Calculated properties

| Crystal | Symmetry | Functional | Result |
|---|---|---|---|
| tetragonal Ti5VRu4 | P4/mmm, tetragonal | r²SCAN | vanadium electric field gradient (V_zz) 3.77 ×10²¹ V/m²; η_Q(V) 0.00; V quadrupolar coupling magnitude 4.74 MHz; highest nuclear quadrupole resonance frequency of vanadium 1.01 MHz |
| monoclinic LiSr2AtO6 | C2/m, monoclinic | r²SCAN | lithium electric field gradient (V_zz) 0.02 ×10²¹ V/m²; η_Q(Li) 0.59; Li quadrupolar coupling magnitude 0.019 MHz; highest nuclear quadrupole resonance frequency of lithium 0.010 MHz; strontium electric field gradient (V_zz) -3.63 ×10²¹ V/m²; η_Q(Sr) 0.53 |
| hexagonal Ac2Mg6Si3 | P-62m, hexagonal | r²SCAN | actinium electric field gradient (V_zz) -11.6 ×10²¹ V/m²; η_Q(Ac) 0.00; silicon electric field gradient (V_zz) -0.92 ×10²¹ V/m²; η_Q(Si) 0.90 |
| monoclinic Fe2Ni | C2/m, monoclinic | r²SCAN | nickel electric field gradient (V_zz) 1.80 ×10²¹ V/m²; η_Q(Ni) 0.41; Ni quadrupolar coupling magnitude 7.03 MHz; highest nuclear quadrupole resonance frequency of nickel 3.61 MHz |
| orthorhombic Eu3TiO6 | Cmc2_1, orthorhombic | r²SCAN | titanium electric field gradient (V_zz) -5.35 ×10²¹ V/m²; η_Q(Ti) 0.25; Ti quadrupolar coupling magnitude 32.0 MHz; highest nuclear quadrupole resonance frequency of titanium 6.80 MHz |
| CaNiSi3 | I4mm | r²SCAN | calcium electric field gradient (V_zz) 1.31 ×10²¹ V/m²; η_Q(Ca) 0.00; Ca quadrupolar coupling magnitude 1.29 MHz; highest nuclear quadrupole resonance frequency of calcium 0.277 MHz; nickel electric field gradient (V_zz) -1.83 ×10²¹ V/m²; η_Q(Ni) 0.00 |
| tetragonal Pd4CuAs2 | P4/mmm, tetragonal | r²SCAN | copper electric field gradient (V_zz) -1.41 ×10²¹ V/m²; η_Q(Cu) 0.00; Cu quadrupolar coupling magnitude 7.52 MHz; highest nuclear quadrupole resonance frequency of copper 3.76 MHz |
| monoclinic SrP2O6 (strontium metaphosphate) | P2_1/c, monoclinic | r²SCAN | strontium electric field gradient (V_zz) -5.60 ×10²¹ V/m²; η_Q(Sr) 0.84; Sr quadrupolar coupling magnitude 41.3 MHz; highest nuclear quadrupole resonance frequency of strontium 6.47 MHz |
| orthorhombic Sc4BCl6 | Pbam, orthorhombic | r²SCAN | boron electric field gradient (V_zz) -0.22 ×10²¹ V/m²; η_Q(B) 0.61; B quadrupolar coupling magnitude 0.216 MHz; highest nuclear quadrupole resonance frequency of boron 0.114 MHz |
| KTe3O6F | R-3 | r²SCAN | potassium electric field gradient (V_zz) -0.60 ×10²¹ V/m²; η_Q(K) 0.00; K quadrupolar coupling magnitude 0.879 MHz; highest nuclear quadrupole resonance frequency of potassium 0.440 MHz; tellurium electric field gradient (V_zz) -52.7 ×10²¹ V/m²; η_Q(Te) 0.15 |
| trigonal CaRhIrP2 | P3_221, trigonal | r²SCAN | calcium electric field gradient (V_zz) -1.43 ×10²¹ V/m²; η_Q(Ca) 0.58; Ca quadrupolar coupling magnitude 1.41 MHz; highest nuclear quadrupole resonance frequency of calcium 0.292 MHz; rhodium electric field gradient (V_zz) 8.07 ×10²¹ V/m²; η_Q(Rh) 0.06 |
| tetragonal CaPd2O4 | I4_1/a, tetragonal | r²SCAN | calcium electric field gradient (V_zz) 1.29 ×10²¹ V/m²; η_Q(Ca) 0.00; Ca quadrupolar coupling magnitude 1.27 MHz; highest nuclear quadrupole resonance frequency of calcium 0.272 MHz; oxygen electric field gradient (V_zz) 6.82 ×10²¹ V/m²; η_Q(O) 0.82 |
| tetragonal Y6Sc2Al | P4_2/mnm, tetragonal | r²SCAN | scandium electric field gradient (V_zz) 1.49 ×10²¹ V/m²; η_Q(Sc) 0.77; Sc quadrupolar coupling magnitude 7.93 MHz; highest nuclear quadrupole resonance frequency of scandium 1.59 MHz; aluminum electric field gradient (V_zz) -0.27 ×10²¹ V/m²; η_Q(Al) 0.62 |
| orthorhombic Mg5WRh6 | Immm, orthorhombic | r²SCAN | tungsten electric field gradient (V_zz) 1.73 ×10²¹ V/m²; η_Q(W) 0.18 |
| orthorhombic NaYSiO4 (sodium yttrium orthosilicate) | Pnma, orthorhombic | r²SCAN | sodium electric field gradient (V_zz) 1.31 ×10²¹ V/m²; η_Q(Na) 0.46; Na quadrupolar coupling magnitude 3.29 MHz; highest nuclear quadrupole resonance frequency of sodium 1.70 MHz; yttrium electric field gradient (V_zz) 8.88 ×10²¹ V/m²; η_Q(Y) 0.47 |
| orthorhombic K2RuONI5 | Pnma, orthorhombic | r2SCAN+rVV10 | nitrogen electric field gradient (V_zz) -2.84 ×10²¹ V/m²; η_Q(N) 0.10; N quadrupolar coupling magnitude 1.41 MHz; highest nuclear quadrupole resonance frequency of nitrogen 1.09 MHz |